DFT results

| formula | space group | method | remark | energy of mixing from SrCuGa6 and LaCuGa6 in the P4/mmm structure [meV/atom] |
|---|---|---|---|---|
| Cu2 Ga12 La1 Sr1 | No. 139 | AM05 | doubtful: it includes the strain energy of another functional's geometry | 2.165 |